Computed values

[BEEF-vdW] MoNTi (space group P4/nmm, tetragonal): D(E) averaged from about 0.4 eV below to about 0.4 eV above EF = 0.598 states/eV per atom